Computed values

rhombohedral Hf3NbC4 in R-3m was studied in DFT (PBE), where its E_form equals -0.93 eV per atom.